Computed values

## cesium tellurium iodide (Fm$\bar{3}$m), cell and ions relaxed in r2SCAN+rVV10
G0W0@PBE results
computed lowest direct bandgap: 2.56 eV

## alpha-Bi$_2$O$_2$(SeO$_3$)
PBE0 results
computed lowest direct bandgap: 5.12 eV

## epsilon-tellurium tetraiodide, cell and ions relaxed in r2SCAN+rVV10
HSE06 results
computed lowest direct bandgap: 2.27 eV

## wurtzite magnesium telluride, cell and ions relaxed in r2SCAN+rVV10
TASK results
computed lowest direct bandgap: 4.86 eV
experiment: band gap = 3.49 eV (β, wurtzite, direct)